First-principles data

At the DD-PBE0 on HSE06 geometries level, As on Ga's site next to a vacancy of Ga in zinc-blende GaAs [F-43m] (charge 0, spin 1/2, about C1 symmetry, nucleus: As with 4 Ga at 2.45 to 2.48 Å, 4.05 Å from the atom with the most spin) (remark: probably depends on the cell's size) shows a ⁷⁵As NQCC of 12.1 MHz and a local spin population from Voronoi analysis of 0.047 electrons.